First-principles data

* a-SiO2 functionalized with OH at 4.1 groups/nm², C atom (in C3H8ClOSi; bonded to 2 H and 2 C) of the adsorbed product of the step O-Si(nPr)Cl2* + H2O → O-Si(nPr)Cl(OH)* + HCl (earlier: Si(nPr)Cl3 binds at O-H and loses Cl as HCl), adsorption density 0.69 nm⁻²: HSE06 ΔSCF on r2SCAN+rVV10 geometries (remark: not checked against measurements; one small patch, and a learned potential made the glass; the surface is metastable, as it has a lower form; the product may have lower forms) core-level C 1s binding-energy shift (relative to C bonded to 2 H and 2 C in gaseous Si(nPr)Cl3) -0.67 eV